{"formula": "free-standing monolayer 1T-PtSe2 with one Pt vacancy and one adsorbed Mo atom", "xc": "r2SCAN+rVV10", "remark": "this method missed its lab check", "transition-state energy for penetration relative to the free atom [eV]": -2.86, "energy at the through-sheet saddle point with respect to bulk molybdenum [eV]": 3.13, "saddle-point energy for permeation through the sheet, relative to an adatom on the pristine sheet [eV]": -1.25}
{"formula": "bare Al(110) following hydrogen adsorption, 17.8 × 10¹⁴ cm⁻² H added", "case": "removal of one surface atom as AlH3(g), simulation cell with a 0.90 nm² cross-section parallel to the surface", "xc": "RPBE//r2SCAN+rVV10", "remark": "not checked against measurements; a rebuilt layer, which a real surface needn't reach; an upper bound", "minimum removal energy over the sites sampled, any ligands coming from the surface [eV]": 1.24}